Simulation summary

## CrFe₂(101̄0) in P3̄m1
DFT (r2SCAN) results
work function: 4.34 eV

## Pd2Hg2Al in Cmmm, (131) surface
DFT (r2SCAN) results
work function: 4.34 eV

## TiAl₂Ge(111) in Cmcm
DFT (r2SCAN) results
work function: 4.23 eV

## Ac₂Au(112) in Pnma
DFT (r2SCAN) results
work function: 2.99 eV

## MnAg₃Au₂(001) in C2/m
DFT (r2SCAN) results
work function: 4.15 eV

## Ta₂C (tantalum hemicarbide) in P6₃/mmc, (101̄4) facet
DFT (r2SCAN) results
work function: 3.75 eV

## Mg₂Cu(130) in Fddd
DFT (r2SCAN) results
work function: 3.89 eV

## TiGeSi(041) in Cmcm
DFT (r2SCAN) results
work function: 4.73 eV

## Sr2Th3CSb3 in P63/mcm, (11-22) surface
DFT (r2SCAN) results
work function: 2.78 eV

## Mg₂Ni₃Pt(101̄0) in P6₃/mmc
DFT (r2SCAN) results
work function: 3.89 eV

## Cu₅Sn₄Sb₂(0001) in P3̄m1
r²SCAN+rVV10 results
work function: 4.76 eV

## La4Ni3O10 in Cmce, (010) surface
DFT (r2SCAN) results
work function: 2.86 eV